Computed values

According to r2SCAN, Ru at the Ir position (Ru_Ir) (8-fold site) in Ir2PtNiAl4 (space group No. 99) (1-in-8 replacement) has an a-axis length of 2.966 Å, a length of lattice vector c of 12.04 Å, a mean distance between the dopant and its 8 nearest neighbours of 2.563 Å and a change in cell volume per atom of -0.202 %.
According to PBEsol, a neutral O interstitial in ZrMoAl6 (space group P4/mmm) (32-atom cell, from the pure elements) has a formation enthalpy of -1.76 eV.
According to vdW-DF-C09, Rb2PdF3Br(110) surface (space group No. 38) (3.6 Å thick layer) (remark: doubtful: the cells may differ in a second way, such as a distortion that only some of them made, so their differences needn't come from the stated change) has an E_vac − E_VBM of 4.95 eV.
At the r2SCAN+rVV10 level, the (110) surface of MgAg8Sn2 (space group C2/m) (3.9 Å film) shows a density of states N(E) averaged over approximately E_F ± 0.2 eV of 0.395 states/eV per atom.
At the PBEsol level, Co substituting for Ni in Pt7Ni (space group Fm-3m) (1 in 4) (remark: doubtful) shows a total magnetization of the cell of 9.185 Bohr magnetons.
According to rev-vdW-DF2, a nanosheet of SnBr2 (space group No. 164) (N = 4 layers) has an electron affinity χ of 4.58 eV.
According to LAK, Cd6S4TeSe (space group No. 5) (remark: doubtful: it includes the strain energy of another functional's geometry) has a heat of formation of -0.67 eV per atom.
According to rev-vdW-DF2, I at the Se position (I_Se) in NbW3S7Se (space group No. 156) (1-in-4 replacement) has a substitution energy E_sub of 0.11 eV.
According to rVV10, a nanosheet of Mg2VI6 (space group No. 162) (N = 2 layers) has an E_vac − E_VBM of 4.97 eV.
According to HSE06, HfW3C4 (space group C2/m) has a density of states N(E) averaged over approximately E_F ± 0.2 eV of 0.263 states/eV per atom.
According to PBEsol, a neutral Hf vacancy (7-fold site) in Hf5Sn4 (space group P63/mcm) (36-atom cell, Hf-rich) has a formation enthalpy of 1.93 eV.
At the HISS level, La2Y2Ge2O(100) surface (space group No. 139) (4.5 Å thick layer) shows a workfunction of 2.95 eV.
At the r2SCAN+D3(BJ)-ATM level, Li at the Zn position (Li_Zn) (4-fold site) in Zn2VO4 (space group No. 74) (1-in-8 replacement) shows a total magnetization of the cell of 3 Bohr magnetons and a maximum site-projected spin moment of 0.748 Bohr magnetons.
According to r2SCAN, Nb2W3Si3C8 (space group No. 156) has an a-axis length of 3.177 Å and a length of lattice vector c of 22.41 Å.
According to r2SCAN, ordered In0.75Ga0.25Sb0.5As0.5 (space group No. 38) has an energy relative to the composition-weighted average of In3GaAs4 and In3GaSb4 in their Amm2 forms of 3.168 meV/atom.
According to r2SCAN+rVV10, Nb substituting for Mo in Ba2MoCrO6 (space group Fm-3m) (1 in 4) has a density of states N(E) averaged over approximately E_F ± 0.4 eV of 0.211 states/eV per atom, a spin polarization near the Fermi level of -99.21 %, a total magnetization of the cell of 9 Bohr magnetons and a maximum site-projected spin moment of 2.404 Bohr magnetons.
At the r2SCAN level, a neutral vacant Mg site (Va_Mg) in MgRh2In (space group No. 123) (32-atom simulation cell, with respect to the elemental phases) (remark: doubtful) shows a formation enthalpy of 3.52 eV.
At the r2SCAN level, Al at the Ga position (Al_Ga) in MnIrPtGa (space group No. 119) (1-in-8 replacement) shows an a-axis length of 4.044 Å, a length of lattice vector c of 6.957 Å, a mean distance between the dopant and its 12 nearest neighbours of 2.724 Å and a change in cell volume per atom of -0.100 %.
According to LDA, the (110) surface of MoNi2Cu (space group P4/mmm) (3.7 Å film) (remark: doubtful: it includes the strain energy of another functional's geometry) has a surface energy of 2.76 J m-2.
According to DSH, a neutral vacant Se site (Va_Se) (site 1 of 2) in ordered Cd0.5Zn0.5S0.8Se0.2 (space group No. 8) (40 atoms/cell) has a calculated largest energy gap near the Fermi level of 2.452 eV and a calculated ε(lowest unoccupied) − ε(highest occupied) of 2.452 eV.
According to optB86b-vdW, the (11-20) surface of CaZnSi (space group P63/mmc) (10.4 Å film) has an electron affinity χ of 3.87 eV.
According to HSE06, Sr at the Na position (Sr_Na) in NaH3PNO3 (space group No. 173) (1-in-6 replacement) (remark: doubtful: the cell isn't fully relaxed) has a substitution energy E_sub of 1.37 eV.
According to PBEsol, a neutral S-on-Te antisite (site 3 of 4) in Sn3Ge4S3Te4 (space group Cm) (42-atom cell, from the pure elements) has a formation enthalpy of -0.26 eV.
At the r2SCAN level, Cd at the In position (Cd_In) (site 4 of 4) in In4Ga2N3As3 (space group No. 156) (1-in-16 replacement) shows an a-axis length of 3.773 Å, a length of lattice vector c of 19.20 Å, a mean dopant–nearest-neighbour distance of 2.183 Å and a change in cell volume per atom of -0.711 %.
According to r2SCAN, a nanosheet of PtOF2 (space group No. 29) (layer number N = 1) has an electron affinity χ of 8.16 eV.
At the r2SCAN+D3(BJ) level, Hf at the Sc position (Hf_Sc) in ScZr4In (space group No. 12) (1-in-6 replacement) shows a substitution energy E_sub of 0.40 eV.
According to HSEsol, NbW2S3Te2Se (space group Cm) (remark: doubtful: it includes the strain energy of another functional's geometry) has an energy relative to the composition-weighted average of NbW2S3Te3 and NbW2S3Se3 in their Cm forms of 6.110 meV/atom.
At the r2SCAN level, the (100) surface of LaTiGe (space group P4/nmm) (8.2 Å film) shows a density of states N(E) averaged over approximately E_F ± 0.2 eV of 0.522 states/eV per atom, a spin polarization near the Fermi level of 1.74 % and a maximum site-projected spin moment of 0.759 Bohr magnetons.
According to r2SCAN, Hg at the Ag position (Hg_Ag) in K2AuAgO4 (space group No. 6) (1-in-4 replacement) has a total magnetization of the cell of 1 Bohr magnetons and a maximum site-projected spin moment of 0.236 Bohr magnetons.
According to PBEsol, As at the Te position (As_Te) (site 2 of 2) in Ge6SSe3Te2 (space group No. 1) (1-in-8 replacement) has a substitution energy E_sub of 0.49 eV.
According to PBEsol+DMFT, Ta4W3Mo4 (space group No. 12) has a calculated VBM–CBM gap of 0.00 eV.
According to PBEsol, LaRhNP (space group No. 129) has a V/N of 15.5 Å³ per atom.